DFT results

compound & space group & case & functional & result \\
\hline
Rb$_2$VSeCl$_5$ & I4mm, tetragonal & cell parameters taken from Rb$_2$NbSeCl$_5$ & r2SCAN & median energy of the optical transitions 3.975 eV \\
In3Ga2P4As & I-4m2 & at 6 GPa & HSE06 & theoretical smallest direct gap 1.870 eV \\
intermetallic V$_2$Mn$_3$CoSn$_2$ & R3m, rhombohedral & - & MACE-MPA-0 (machine-learned potential) & shear modulus (Hill average) 53.15 GPa; Young's modulus (Hill average) 140.1 GPa; elastic constant C11 212.7 GPa; elastic constant C12 96.58 GPa; elastic constant C13 76.33 GPa; elastic constant C33 231.2 GPa \\
intermetallic Ir$_2$Rh$_4$Al$_3$Cd$_3$ & Pmmm, orthorhombic & - & PBEsol & volume 15 Å³/atom \\